Calculations on As on Si's site next to Sc on Si's site in 4H-SiC (P63mc) (4H polytype, charge 0, on the Si site with 4 C at 1.89 to 1.90 Å and the Si site with 4 C at 1.88 to 1.89 Å, atom: C with 2 Si at 1.85 Å, 1 As at 1.88 Å and 1 Sc at 2.17 Å, 1.9 Å from the defect) with r2SCAN ΔSCF (remark: such values missed their lab check) yield a core-level C 1s binding-energy shift (relative to the same site in the perfect crystal) of -0.16 eV, a core-level C 1s binding-energy shift (relative to the mean over C's sites in the perfect crystal) of -0.13 eV, an initial-state part of the C 1s shift (relative to the same site in the perfect crystal) of -0.01 eV and a final-state (screening) part of the C 1s shift (relative to the same site in the perfect crystal) of -0.15 eV.
Calculations on a pair made of a beryllium-on-gallium substitution and an iron-on-gallium substitution (Be(Ga)–Fe(Ga)) in wurtzite GaN (charge -1, spin 5/2, about C1 symmetry, nucleus: Ga with 4 N at 1.94 to 1.96 Å, 3.24 Å from the atom with the most spin) with r2SCAN on HSE06 geometries (remark: the isotropic part lacks core polarization; in a test radical the isotropic part was over 25% off the all-electron value) yield an isotropic ⁶⁹Ga hyperfine coupling a of 8.03 MHz and an axial ⁶⁹Ga hyperfine coupling b (A∥ = a + 2b) of 0.91 MHz.